Computed values

According to DFT-HSE06, Mo₂(PO₄)₃ (P1̄) has a computed band-gap energy of 1.68 eV.